DFT results

1. Mg4Zn3O7 (space group R-3m): SevenNet-l3i5 (machine-learned potential) incompressibility 155 GPa
2. Be12Co (space group I4/mmm): PET-OMat-S (machine-learned potential) incompressibility 122 GPa
3. In4NP2As (space group R3m): DFT-PBE incompressibility 61 GPa
4. BaAl2ZrO6 (space group P4/mmm): PET-OMat-S (machine-learned potential) incompressibility 184 GPa